Computed values

Compound & Case & Theory & Remark & Result \\
\hline
gaseous Mn(OH)(Me-amd) & name: (N,N'-dimethylacetamidinato)(hydroxo)manganese & G0W0@ωB97X-D3(BJ)//ωB97X-D3(BJ) & not checked against measurements & binding energy of occupied level 19, counted from the highest, with levels of like energy grouped 14.4 eV; binding energy of occupied level 20, counted from the highest, with levels of like energy grouped 14.8 eV; binding energy of occupied level 21, counted from the highest, with levels of like energy grouped 14.9 eV; binding energy of occupied level 22, counted from the highest, with levels of like energy grouped 15.3 eV; binding energy of occupied level 23, counted from the highest, with levels of like energy grouped 15.7 eV; binding energy of occupied level 24, counted from the highest, with levels of like energy grouped 16.3 eV \\
gaseous ZrF4(py) & name: tetrafluoro(pyridine)zirconium & G0W0@ωB97X-D3(BJ)//ωB97X-D3(BJ) & not checked against measurements & binding energy of occupied level 19, counted from the highest, with levels of like energy grouped 26.3 eV; binding energy of occupied level 20, counted from the highest, with levels of like energy grouped 30.3 eV; binding energy of occupied level 21, counted from the highest, with levels of like energy grouped 34.4 eV; binding energy of occupied level 22, counted from the highest, with levels of like energy grouped 35.5 eV; binding energy of occupied level 23, counted from the highest, with levels of like energy grouped 39.5 eV \\
gaseous RuF2(OH) & name: difluoro(hydroxo)ruthenium & G0W0@ωB97X-D3(BJ)//ωB97X-D3(BJ) & not checked against measurements & binding energy of occupied level 19, counted from the highest, with levels of like energy grouped 35.4 eV; binding energy of occupied level 20, counted from the highest, with levels of like energy grouped 36.0 eV \\
gaseous Ni(acac) & name: (acetylacetonato)nickel & G0W0@ωB97X-D3(BJ)//ωB97X-D3(BJ) & not checked against measurements & binding energy of occupied level 19, counted from the highest, with levels of like energy grouped 14.5 eV; binding energy of occupied level 20, counted from the highest, with levels of like energy grouped 15.0 eV; binding energy of occupied level 21, counted from the highest, with levels of like energy grouped 16.0 eV; binding energy of occupied level 22, counted from the highest, with levels of like energy grouped 16.3 eV; binding energy of occupied level 23, counted from the highest, with levels of like energy grouped 16.4 eV; binding energy of occupied level 24, counted from the highest, with levels of like energy grouped 17.5 eV \\
gaseous Ti(iPr)(OMe)3 & name: isopropyltrimethoxotitanium & G0W0@ωB97X-D3(BJ)//ωB97X-D3(BJ) & not checked against measurements & binding energy of occupied level 19, counted from the highest, with levels of like energy grouped 30.0 eV \\
gaseous Co(CO)(NO)(PH3) & name: carbonyl(nitrosyl)(phosphine)cobalt & G0W0@ωB97X-D3(BJ)//ωB97X-D3(BJ) & not checked against measurements; spin-contaminated & binding energy of occupied level 19, counted from the highest, with levels of like energy grouped 15.7 eV; binding energy of occupied level 20, counted from the highest, with levels of like energy grouped 15.8 eV; binding energy of occupied level 21, counted from the highest, with levels of like energy grouped 16.5 eV; binding energy of occupied level 22, counted from the highest, with levels of like energy grouped 18.9 eV; binding energy of occupied level 23, counted from the highest, with levels of like energy grouped 19.9 eV; binding energy of occupied level 24, counted from the highest, with levels of like energy grouped 21.7 eV \\
gaseous GeCl2(OEt) & name: dichloro(ethoxo)germanium & G0W0@ωB97X-D3(BJ)//ωB97X-D3(BJ) & not checked against measurements & binding energy of occupied level 19, counted from the highest, with levels of like energy grouped 18.1 eV; binding energy of occupied level 20, counted from the highest, with levels of like energy grouped 21.1 eV; binding energy of occupied level 21, counted from the highest, with levels of like energy grouped 24.6 eV; binding energy of occupied level 22, counted from the highest, with levels of like energy grouped 25.0 eV; binding energy of occupied level 23, counted from the highest, with levels of like energy grouped 25.5 eV; binding energy of occupied level 24, counted from the highest, with levels of like energy grouped 31.2 eV \\
gaseous WF6(NHMe2) & name: (dimethylamine)hexafluorotungsten & G0W0@ωB97X-D3(BJ)//ωB97X-D3(BJ) & not checked against measurements & binding energy of occupied level 19, counted from the highest, with levels of like energy grouped 18.1 eV; binding energy of occupied level 20, counted from the highest, with levels of like energy grouped 18.6 eV; binding energy of occupied level 21, counted from the highest, with levels of like energy grouped 22.6 eV; binding energy of occupied level 22, counted from the highest, with levels of like energy grouped 24.3 eV; binding energy of occupied level 23, counted from the highest, with levels of like energy grouped 30.2 eV; binding energy of occupied level 24, counted from the highest, with levels of like energy grouped 36.1 eV \\